Within HSE06 hybrid DFT, pyrite-type SiN<sub>2</sub> is found to have a calculated direct band gap of 7.32 eV.